According to LDA, a 2D sheet of CoFCl (space group P21/m, No. 11) (1 ML) has a magnetic moment of 1.0 Bohr magnetons per atom.